DFT results

ZnTe (space group No. 181), Ni on the Zn site, site fraction 1/12 by r2SCAN => a 4.296 Å, unit-cell parameter c 9.618 Å, mean dopant-site bond length (CN = 4) 2.609 Å, ΔV/V (per-atom volumes) -1.099 %
BaPdSn3 (space group I4mm), (100) surface, 9.8 Å film by PBEsol (remark: doubtful) => electronic density of states near the Fermi level (within about 0.2 eV) 0.453 states/eV per atom